## Re2Mo2S3Se2Te3 [Cm]
r2SCAN+D3(BJ)-ATM results
remark: doubtful: it includes the strain energy of another functional's geometry
formation energy referenced to the Cm phases of Mo₄S₃Se₂Te₃ and Re₄S₃Se₂Te₃: 31.77 meV/atom